{"formula": "tetragonal CoIrNiSi6", "sg": "I4mm", "case": "at 12 gigapascals", "xc": "PBE", "unit-cell parameter a [Å]": 3.764, "lattice constant c [Å]": 16.56, "ρ_calc [g cm⁻³]": 6.769, "average nearest-neighbor distance [Å]": 2.301, "smallest first-neighbour distance of iridium [Å]": 2.408, "longest Ir bond length in the first coordination shell [Å]": 2.437}